tetragonal Ag<sub>2</sub>Li<sub>2</sub>SeTe (space group P4mm, #99) by DFT-PBEsol => density 6.125 g/cm³, mean distance to the nearest neighbour 2.738 Å, lattice constant a 4.154 Å, lattice constant c 6.853 Å, mean distance from the Li site to its 9 nearest neighbours 2.975 Å
Sb4PO4Cl (space group C2/m) by DFT-PBE => density 5.683 g/cm³, mean distance to the nearest neighbour 2.282 Å, lattice constant a 12.23 Å, lattice constant b 3.763 Å, lattice constant c 8.050 Å, β of the conventional cell 103.1 °